First-principles data

GaN(0001) with a mixed termination of 75% Ga–OH and 25% Ga–H2O, after Br replaces 8.6 × 10¹⁴ OH per cm², reaction OH(surface) + 1/2 Br2(g) → Br(surface) + 1/2 O2(g) + 1/2 H2(g), 1.05 nm² surface cell
functional: RPBE//r2SCAN+rVV10
remark: not checked against measurements; a rebuilt layer, which a real surface needn't reach; the polar slab has an unscreened field; the starting surface has a lower form
mean reaction energy (from zero up to this coverage): 1.62 eV

H3O⁺-mediated acid hydrolysis of GeH3-H at the germanium–hydrogen bond in aqueous media, 3 additional explicit water molecules, 1 M etchant, direct pathway without adduct formation
functional: ωB97M-V/C-PCM//B3LYP-D4
remark: this method missed its lab check
Gibbs energy of the reactant complex relative to the separated reactants (25 °C): 45.6 kJ/mol
Gibbs energy of the transition state relative to the separated reactants (Ge-O forms, Ge-H breaks and 2 H transfers, 25 °C): 147.5 kJ/mol
Gibbs energy of the product complex relative to the separated reactants (25 °C): 28.3 kJ/mol

the third intermediate in the aqueous cleavage of the Si-N bond of SiCl(OH)2-NHSiH3 (a cluster model of nitride with leftover Cl) by HF with H3PO4, 3 further explicit waters, etchant at 1 mol/L, its parts already together, associative path; at this point: adduct
functional: B3LYP-D4/C-PCM
Si-N distance (bond to the leaving group): 1.971 Å
Si-F distance (new bond): 1.690 Å
angle between the new bond and the bond to the leaving group: 86 degrees

aqueous acid attack by H3O⁺ on cluster-modeled WO3 (WO2(OH)-OWO2OH) with hydrolytic W-O bond rupture, microsolvated by 6 additional H2O, c(etchant) = 1 mol/L, bond hydrolysis
functional: r2SCAN-D4/SMD//B3LYP-D4
remark: this method missed its lab check; includes the metal's uptake of water; the metal may hold too few waters; forms with a further bridge, which can be much lower, were left out
Gibbs energy of the reactant complex relative to the separated reactants (25 °C): -56.2 kJ/mol
Gibbs energy of the transition state relative to the separated reactants (W-O breaks, 25 °C): -1.8 kJ/mol
Gibbs energy of the product complex relative to the separated reactants (25 °C): -21.2 kJ/mol

bare Cu(100), intact adsorbed acetylacetone (enol), coverage 0.99 per nm²
functional: r2SCAN on r2SCAN+rVV10 geometries
work function with the adsorbate: 3.95 eV

monoclinic ZrO2 (space group P21/c), Sr on Zr's site next to a vacancy of O, charge -1, spin 1/2, on the O site with 3 Zr at a mean 2.09 Å, about C1 symmetry, nucleus: O with 3 Zr at 2.07 to 2.15 Å, 2.15 Å from the atom with the most spin
functional: r2SCAN on HSE06 geometries
remark: the sign means little, as η is near 1
quadrupole coupling eQVzz/h of ¹⁷O: 0.87 MHz

zinc-blende GaAs (space group F-43m), As on Ga's site next to Mg on Ga's site, charge +1, atom: Mg with 4 As at 2.52 to 2.59 Å, part of the defect
functional: r2SCAN meta-GGA
Bader charge of Mg (ground state): 1.53 e

one excess Ti atom in hydrogenated a-SiCN at 39 at.% H, q = 0, cell-to-cell mean
functional: HSE06 on r2SCAN geometries
remark: not checked against measurements; the glass is a bond-switching model; a lower path may be missing
barrier to migrate 10 Å from its lowest site: 3.69 eV

OsAl (space group Pm-3m, no. 221), vacancy-mediated Cd diffusion, substituting for Os, as a complex with a vacant Os site
functional: r2SCAN meta-GGA
remark: not checked against measurements; an upper bound; activation energies built on it missed their lab check
migration barrier (in all three dimensions): 3.08 eV
top of the highest hop in which the guest moves (above the lowest guest-vacancy pair): 1.85 eV

gaseous TaH(SiH3)2Cp2
functional: ωB97X-D3(BJ)
dipole moment: 5.92 D

InP (space group F-43m), Fe on In's site at the P core of the 30° Shockley partial, Burgers vector 1/6⟨112⟩, line along ⟨110⟩, glide plane (111), core structure: glide set, with its core atoms paired along the line, one defect per 16.7 Å of line
functional: r2SCAN meta-GGA
remark: not checked against measurements
transition level above the bulk valence band (0/-1, in the bulk): 0.71 eV

monoclinic HfO2 (space group P21/c), Ba on Hf's site next to F on O's site, on the O site with 3 Hf neighbours at a mean 2.08 Å, net spin 1 μB at charge -2 and 0 μB at charge -3
functional: DD-r2SCAN
remark: it has rearranged away from the named sites; one charge is never the lowest (negative U); the host also self-traps holes; such values missed their lab check
vertical emission energy if radiative (hole capture at charge -3): 5.18 eV